{"formula": "Hf2TiMnAl3", "sg": "P6mm", "case": "-1% uniaxial strain parallel to [11-20]", "xc": "r2SCAN+rVV10", "remark": "doubtful", "average DOS within approximately ±0.2 eV of the Fermi level [states/eV per atom]": 0.485, "spin polarization around the Fermi energy [%]": 41.57, "maximum local spin moment [μ_B]": 3.372, "strain energy per atom [meV per atom]": 1.080, "stress along the uniaxial loading direction (positive for tension) [GPa]": -1.941}